DFT results

r2SCAN run on Au1 Zn2 (Cmcm, orthorhombic) finished: interband ε2 (3 eV) = 14, interband ε2 (5 eV) = 3.9
r2SCAN run on Al2 Cu1 Pd1 (P4/mmm, tetragonal) finished: interband ε2 (0.5 eV) = 26, interband ε2 (0.75 eV) = 17, interband ε2 (1 eV) = 8.5, interband ε2 (1.25 eV) = 3.9, interband ε2 (1.5 eV) = 5.4, interband ε2 (2 eV) = 19
r2SCAN run on Ga1 La1 Sc1 Zn1 (F-43m, cubic) finished: interband ε2 (0.5 eV) = 30, interband ε2 (0.75 eV) = 25, interband ε2 (1 eV) = 25, interband ε2 (1.25 eV) = 31, interband ε2 (1.5 eV) = 29, interband ε2 (2 eV) = 23
r2SCAN run on SrMgIn2Ga2 (P-3m1) finished: interband ε2 (3 eV) = 9.4, interband ε2 (5 eV) = 5.3